Compound	Symmetry	Theory	Highest phonon frequency [cm-1]	Highest longitudinal phonon frequency at gamma [cm-1]	Mean phonon frequency [cm-1]	Debye temperature of the mean phonon frequency [K]	Widest phonon gap [cm-1]	Zero point energy [meV/atom]
Ba<sub>2</sub>WN<sub>3</sub>	P-1	DFT-r2SCAN	887	882	281	540	133	52.3
Ca5VN5	Pbcm	DFT-r2SCAN	820	820	332	637	90	61.7
half-Heusler TmNiSb	-	DFT-r2SCAN	198	197	142	273	0	26.4
Ga2Te2S	Cc	r2SCAN+rVV10	395	395	157	300	132	29.1